First-principles data

compound, space group, system, functional, remark, hole eff. mass (directional harmonic avg.) [m0]
ordered Hf₀.₅Zr₀.₅S₀.₇₅Se₁.₂₅, "P3m1, #156", (0001) plane strained biaxially by +2%, PW91, -, 0.271
ScGa2AlO6, Cm, -, DFT (PBE), -, 2.977
SnSi2C3, Imm2, -, DFT (PBE), doubtful, 0.661
ordered Cs₀.₅Rb₀.₅PbBr₃, "P4/mmm, #123", -, vdW-DF-cx, -, 0.173
Sr₂TiN₂F₂, "I4/mmm, #139", at 10 GPa, LDA (VWN), doubtful: the gap is so narrow that the bands may be inverted, 0.861
ordered In₀.₅GaAl₀.₅S₃, "R3, #146", -, PBE+D3(BJ), -, 0.641
tantalum niobium oxide (TaNbO₅), "Pm, #6", -, DFT (PBEsol), doubtful, 2.163
yttrium niobate (YNbO₄), "P2₁/c, #14", "ε_[001] = +2.4%, uniaxial", DFT (PBE), doubtful: the differences between the cells may be largely numerical noise or rounding, 5.896